When the (0001) face of rhombohedral Pd<sub>6</sub>AuIn<sub>8</sub> intermetallic in No. 148 (11.0 Å thick) is calculated with PET-OMat-S (machine-learned potential), the surface energy per unit area is 0.73 J/m2.

We ran MGGAC on the (110) surface of Ca2YAg in P4mm (7.7 Å film) and found that its computed E<sub>g</sub> is 0.00 eV.

We ran PBEsol on the (11-20) surface of Ti2In2N in R-3m (6.2 Å film) and found that its surface energy per unit area is 1.46 J/m2.

We ran r2SCAN on trigonal molybdenum cobalt nickel silicide Mo<sub>2</sub>CoNi<sub>2</sub>Si<sub>4</sub>(10-10) surface in No. 164 (13.0 Å thick) and found that its work function is 4.74 eV.

When La-site Sr in tetragonal LaYBi intermetallic in No. 139 (1-in-10 replacement) is calculated with PBEsol, the density of states N(E) averaged over approximately E<sub>F</sub> ± 0.4 eV is 0.970 states/eV per atom.

When monoclinic ordered Cs<sub>0.5</sub>K<sub>0.5</sub>ScTe<sub>2</sub> in No. 12 is calculated with r2SCAN (remark: doubtful), the effective mass of electrons is 0.71 m_0.

We ran LDA on CaAgAuSiS4 in C2 and found that its median optical transition energy E<sub>med</sub> is 5.021 eV.

We ran r2SCAN on the (110) surface of CoPt2Cu in P4/mmm (7.6 Å film) and found that its density of states N(E) averaged over approximately E<sub>F</sub> ± 0.2 eV is 0.716 states/eV per atom, its spin polarisation of the electronic states near the Fermi level is -34.32 % and its highest spin magnetic moment among all atomic sites is 2.292 μ_B.

When Ti-site W in ramsdellite TiO<sub>2</sub> (1-in-8 replacement) is calculated with HSE06 (remark: doubtful: differences from other cells or methods may come from unequal k-meshes, smearings or other settings), the highest spin magnetic moment among all atomic sites is 0.863 μ_B.

When a (100)-cut slab of iron silicide Fe<sub>10</sub>Si (film thickness ~10 Å) is calculated with PBEsol, the cell parameter a is 3.935 Å, the b-axis length is 6.080 Å, the mean distance to the closest neighbouring atom is 2.380 Å and the distance between the outermost atomic planes is 9.432 Å.

We ran r2SCAN on monoclinic Pt<sub>3</sub>CuAl<sub>8</sub> intermetallic in No. 12 and found that its density of states N(E) averaged over approximately E<sub>F</sub> ± 0.4 eV is 0.353 states/eV per atom.

When the (001) surface of Ta4Nb in I4/m (11.5 Å film) is calculated with PBEsol, the work function is 3.82 eV.

We ran PBEsol on the (110) face of cubic TaNbMoMn intermetallic in No. 216 (6.6 Å thick) and found that its surface energy per unit area is 3.02 J/m2.

We ran PBEsol on a (100)-cut slab of Ag<sub>8</sub>Cu intermetallic (thickness ≈ 9 Å, indexed as {731} in the underlying cubic cell, Pd substituted for the outermost Ag) and found that its work function is 4.64 eV.

When the (100) face of tetragonal Au<sub>4</sub>Cu<sub>4</sub>In intermetallic in No. 87 (16.1 Å thick) is calculated with HISS, the work function is 4.47 eV.

When orthorhombic ordered Sr<sub>0.5</sub>Ca<sub>1.5</sub>Ge(110) surface in No. 26 (8.5 Å thick) is calculated with WC, the electron affinity χ is 1.19 eV.

We ran HSE06 on the (010) face of orthorhombic Ru<sub>4</sub>Ni intermetallic in No. 71 (3.7 Å thick) and found that its density of states N(E) averaged over approximately E<sub>F</sub> ± 0.2 eV is 1.065 states/eV per atom.

When Ge-site In in L21 MnCo<sub>2</sub>Ge (1-in-8 replacement) is calculated with N12 (remark: doubtful: it includes the strain energy of another functional's geometry), the substitution energy is 1.51 eV.

When rhombohedral TaCo<sub>2</sub>Ni intermetallic in No. 166 is calculated with MACE-MPA-0 (machine-learned potential), the elastic constant C<sub>44</sub> is 105.5 GPa, the Hill-averaged Poisson ratio is 0.299, the polycrystalline P-wave velocity is 5.799 km s⁻¹, the transverse elastic wave velocity in the polycrystal is 3.107 km s⁻¹ and the θ<sub>D</sub> from the mean sound velocity is 448.5 K.

We ran PBEsol on a neutral vacancy on the Ru sublattice in tetragonal magnesium ruthenium iron phosphide MgRuFeP<sub>2</sub> in No. 119 (25-site supercell) and found that its density of states N(E) averaged over approximately E<sub>F</sub> ± 0.4 eV is 0.575 states/eV per atom.

We ran r2SCAN+rVV10 on Co-site Ir (next to 9 Co and 3 Cu) in trigonal Co<sub>3</sub>Ni<sub>3</sub>Cu<sub>4</sub> intermetallic in No. 156 (16.7% Ir substitution) and found that its density of states N(E) averaged over approximately E<sub>F</sub> ± 0.4 eV is 0.733 states/eV per atom, its spin polarisation of the electronic states near the Fermi level is -51.47 %, its total spin moment m<sub>s</sub> of the cell is 13.08 μ_B and its highest spin magnetic moment among all atomic sites is 1.996 μ_B.

When S substituting for O in Sc3PdO in Cmcm (1 in 6) is calculated with GAM (remark: doubtful: it includes the strain energy of another functional's geometry), the substitution energy is 2.94 eV.

When Nb-site In in monoclinic barium lanthanum niobium oxide Ba<sub>2</sub>LaNbO<sub>6</sub> in No. 12 (1-in-4 replacement) is calculated with r2SCAN+rVV10, the substitution energy is 8.73 eV.

We ran PBEsol on ZnTa2O6 in C2 and found that its static relative permittivity is 14.8. Experiment gives ZnTa2O6 (Pbcn) a static permittivity of 38 (ceramic, at microwave frequency).